Simulation summary

LaPd6As [P4/mmm] by SCAN (remark: doubtful: it includes the strain energy of another functional's geometry) => heat of formation -0.49 eV/atom
In2Ga3As2Sb3 [No. 160] by WC (remark: doubtful: it includes the strain energy of another functional's geometry) => heat of formation -0.13 eV/atom
VMoS3Se [P3m1] by HSE06+D3(BJ) => heat of formation -1.02 eV/atom
La4Zn2Ga [No. 166] by PET-MAD-S 1.6 (machine-learned potential) => heat of formation -0.30 eV/atom
Mg4RuAg3 [No. 123] by BEEF-vdW => heat of formation -0.13 eV/atom
Pd6Te5S [R32] by LDA => heat of formation -0.36 eV/atom
PbSi7C2 [Cm] by HSE06 (remark: doubtful: it includes the strain energy of another functional's geometry) => heat of formation 0.37 eV/atom
calcium titanate (CaTiO3) [No. 127] by LDA => heat of formation -3.51 eV/atom; vs measured: CaTiO3 (Pnma): formation enthalpy = -1660.6 kJ/mol (298 K)
BaAg2ZrTeS2Se [No. 1] by LDA (remark: doubtful: it includes the strain energy of another functional's geometry) => heat of formation -1.02 eV/atom
Au5Sn4Bi [P3m1] by HSE06 => heat of formation 0.01 eV/atom
C3H5Cl5NNb [No. 33] by optB88-vdW (remark: doubtful: it includes the strain energy of another functional's geometry) => heat of formation -0.69 eV/atom
RbKLiP [No. 186] by LDA (remark: doubtful: it relaxed to a cell whose proportions differ from the given one's by over 8%) => heat of formation -0.43 eV/atom
Mg2NiO4 [Imma] by r²SCAN => heat of formation -2.10 eV/atom
Mn3CoPt4 [No. 12] by PET-OMat-S (machine-learned potential) (remark: not the ground state) => heat of formation -0.31 eV/atom
V6ON5 [I4/mmm] by rMS-RPBEl => heat of formation -0.68 eV/atom
NaLi2WF6 [No. 148] by WC (remark: doubtful: a missing or small moment may come from starting with too little spin, or none) => heat of formation -2.56 eV/atom